## Al1 B2 in P6/mmm, #191, +3.6% shear strain between [11-20] and [1-100]
DFT (r2SCAN) results
average nearest-neighbor distance: 1.924 angstrom
minimum first-shell coordination distance d_min of Al: 2.357 angstrom
distance from Al to its farthest first-shell neighbor: 2.400 angstrom

## Ba2 Li1 Sr2 Zn1 in Amm2, #38
PET-OMat-S (machine-learned potential) results
polycrystalline shear modulus in the Voigt-Reuss-Hill approximation: 6.49 GPa
modulus of elasticity (Hill average): 16.29 GPa
Hill-averaged Poisson ratio: 0.255
v_L (polycrystal): 2.468 km/s
v_t (polycrystal): 1.417 km/s
elastic-constant Debye temperature T_D: 132.0 K

## Co3 Fe1 Ge1 in Cmcm, #63
DFT (LDA) results
total magnetic moment per atom: 1.29 Bohr magnetons per atom

## C2 La2 Ni2 Si1 Sn1 in P4mm, #99
DFT (PBEsol) results
lowest zone-center optical phonon frequency (negative if imaginary): 86.73 cm-1